Simulation summary

crystal	symmetry	case	functional	result
SiGe	Cm	at 3 GPa	r²SCAN	volume 21 Å^3/atom
orthorhombic potassium calcium bromide	Cmcm	-	WC	lowest zone-centre optic mode frequency (negative when imaginary) 38.24 cm⁻¹
trigonal barium disilicide	-	external pressure of 4 GPa	PBEsol	ρλ along the c-axis 23.85 10⁻¹⁶ Ω m²
BaIrNiAs2	I-4m2	-	PBEsol	lowest zone-centre optic mode frequency (negative when imaginary) 80.79 cm⁻¹